SiH3(NiPr2) adsorbed on AlN(0001) with NH2 on 3/4 of the top Al atoms and NH3 on the remaining 1/4 (not dissociated, surface concentration 1.00E14 cm-2) was studied in r²SCAN+rVV10 (remark: the slab has an unscreened polarization field), where its E_def,surf equals 0.00 eV, its energy cost of distorting the adsorbate from its free geometry to its adsorbed geometry equals 0.01 eV, its interaction energy of the strained adsorbate and surface in the distortion/interaction analysis equals -0.55 eV and its ΔEc,nl on adsorption (nonlocal dispersion term) equals -0.40 eV.
the gas-phase ion-pair formation e⁻ + SnMe(NH2)2 → SnMe(NH2)⁺ + NH2⁻ + e⁻ was studied in ωB97M-V//ωB97X-D3(BJ) (remark: not checked against measurements), where its thermodynamic threshold energy at 0 K equals 8.94 eV.
Within GGA-PBEsol, Ni3AuSi6 [#166] (geometry optimized at the r²SCAN level) is found to have a Sharvin conductance per unit area through the (0001) plane of 0.241 ×10¹⁵ S/m², a Sharvin conductance per unit area through the (10-10) plane of 0.535 ×10¹⁵ S/m², a Sharvin conductance per unit area through the (11-20) plane of 0.512 ×10¹⁵ S/m² and a Sharvin conductance per unit area through the (10-11) plane of 0.533 ×10¹⁵ S/m².
Within r²SCAN, an O atom (bonded to 1 In and 2 Zn; 3.92 Å from the defect) at interstitial H (charge -1; as a hydroxyl; nearest metals Zn at 2.3 Å, In at 2.6 Å, In at 2.7 Å, In at 2.8 Å and Ga at 2.9 Å) in amorphous InGaZnO4 with a low mass density of 4.75 g cm⁻³ (remark: not checked against measurements; a learned potential made the glass; metals trap two of the electrons, and in HSE06 such forms are almost never as stable as charge +1; includes a lasting rearrangement of the glass; without the cell's charged background, about 0.2 eV higher per unit of positive charge; with the core hole its sign may differ) is found to have an O 1s BE shift (initial state only) vs. mean O BE of the defect-free film of 0.08 eV and an O 1s binding energy shift without final-state effects, relative to the same atom in the absence of the defect of -0.04 eV.
Within PBE0-D3(BJ)//ωB97X-D3(BJ), the formation of CoH(CH2CHCH2)(NH2)(CO)2 from Co(CH2CHCH2)(CO)2 and NH3 by gas-phase oxidative addition (remark: the same calculation in ωB97M-V missed its lab check on transition metals' reaction enthalpies; a species has a lower, rearranged form) is found to have a ΔH_rxn at 298 K of 122.5 kJ mol⁻¹.
tetragonal (P42/nmc) HfO2 with Sn on 3.12% of the cation sites and uncompensated vacancies on 3.12% of the O sites (stress-free, one quasi-random Hf31SnO62 cell) was studied in HSE (remark: not checked against measurements; the tetragonal cell is distorted, and is tetragonal only on average), where its theoretical E_gap (counting any defect levels) equals 2.60 eV.
4L MoSe2 (AbA-CaC-BcB-CbC) (sites labeled bottom to top, uppercase for anions and lowercase for cations) was studied in HSE06-D3(BJ) on r²SCAN+rVV10 geometries (remark: not checked against measurements), where its electrostatic potential offset between vacuum plateaus (top minus bottom) equals 95.4 mV and its 2D sheet polarization normal to the plane (positive toward the top) equals 0.845 pC/m.
Within r²SCAN-D4//ωB97X-D3(BJ), the gas-phase dissociative ionization e⁻ + Co(MeCp)(CO)2 → Co(CO)2 + MeCp⁺ + 2 e⁻ (remark: not checked against measurements; a ground state's spin is unsure) is found to have a thermodynamic threshold energy at 0 K of 11.59 eV.
Within HSE06//r²SCAN+rVV10, β-Si3N4(0001) with 6.0 OH per nm² and 6.0 NH per nm², after exchanging 0.7 OH per nm² for Cl (1.50 nm² surface cell) (remark: the starting surface has a lower form) is found to have a change in vacuum level on surface modification, aligned to the potential in the slab interior of -0.05 eV.
Within r²SCAN+rVV10, hydroxylated rutile SnO2(110), with 4.7 terminal OH and 4.7 bridging OH per nm², after adsorbing 1.6 HCl per nm² (1.29 nm² surface cell) (remark: from a provisional projection; sensitive to the slab's thickness) is found to have an average ICOHP of the H-O bonds for added H coordinated to 1 O of -7.93 eV and a mean BO(H–O) by ICOBI, added H bonded to 1 O of 0.59.
Within LAK on r²SCAN geometries, an In atom (bonded to 5 O; to 6 O without the defect; 3.80 Å from the defect) at interstitial H (charge -1; as a hydroxyl; nearest metals Ga at 2.5 Å, Zn at 2.8 Å, In at 2.9 Å, Ga at 3.0 Å and Zn at 3.3 Å) in amorphous In-Ga-Zn oxide (In:Ga:Zn = 1:1:2) (remark: such values missed their lab check, which had only other elements; a learned potential made the glass; metals trap two of the electrons, and in HSE06 such forms are almost never as stable as charge +1; includes a lasting rearrangement of the glass) is found to have a nuclear quadrupole interaction constant C_Q(¹¹⁵In) of -253 MHz.
Within scalar-relativistic PBE0, the sodium–technetium neutral-atom pair in isolation (lowest state found, E(AB) − E(A) − E(B)) (remark: not checked against measurements) is found to have a pair potential V(r) at r = 0.2 Å of 8863.5 eV, a pair potential V(r) at r = 0.25 Å of 5468.9 eV, a pair potential V(r) at r = 0.3 Å of 3559.3 eV, a pair potential V(r) at r = 0.35 Å of 2439.4 eV, a pair potential V(r) at r = 0.4 Å of 1747.0 eV and a pair potential V(r) at r = 0.45 Å of 1283.5 eV.
Within one-shot HSE06 on r²SCAN+rVV10 orbitals and geometries, a vacuum-separated Hf0.5Zr0.5O2 (111) slab containing 5 cation layers and constructed from the monoclinic structure (space group P21/c) (Hf/Zr alternating plane by plane, after adsorption of 1 NH3 per side per 49 Å² cell) (remark: not checked against measurements; sensitive to the arrangement of H; the k-mesh can miss a band edge) is found to have a χ (bulk CBM, two-surface average) of 1.38 eV.
SiH4 adsorbed on Si(100)-(2×1), with one OH and one H on each dimer, and every OH on the same side of the row (coverage 0.85 per nm², intact) was studied in RPA@PBEsol//r²SCAN+rVV10 (remark: not checked against measurements), where its binding energy to the surface (negative if bound) equals -0.18 eV.
A missing Ca atom in calcium disilicide [#166] was studied in PBEsol + transition-state theory with r²SCAN vibrations (remark: the same calculation in r2SCAN missed its lab check on diffusion in compounds; a lower path may exist), where its log10(D_defect,c / cm² s⁻¹) at 300 °C equals -44.0.
the exchange reaction RhCl(PF3)2(g) + Al(CH3)3(g) → Rh(CH3)(PF3)2(g) + Al(CH3)2Cl(g) was studied in ωB97X-D3(BJ), where its d(Rh–C) of the new bond in the first product equals 2.06 Å, its Mayer bond order (MBO) of the newly formed Rh–C bond in the first product equals 0.85, its q_Rh (Hirshfeld, product 1) equals 0.12 e, its Al-Cl distance (new bond, second product) equals 2.11 Å, its Mayer bond order between the newly bonded Al and Cl atoms in the second product equals 1.14 and its Hirshfeld charge of the aluminum atom in the second product equals 0.58 e.